AuCu6 (R-3m, #166), -1% uniaxial strain along [0001] by RPBE → volume 13.6 Å³/atom
Zn2SeTe (P3m1, #156) by mBJ → mean electron mass 0.20 m_e
MnTe (Cmcm, #63) by MS2 → net moment 0.00 μB/atom
TiBiRu2O6 (R3), +1% biaxial strain in the (11-20) plane by PBEsol → lattice constant c 15.29 Å, density 7.965 g/cm³, mean distance to the nearest neighbour 2.004 Å, shortest distance from Bi to its first shell of neighbours 2.198 Å, longest distance from Bi to its first shell of neighbours 2.248 Å, strain normal to the (11-20) plane -1.659 %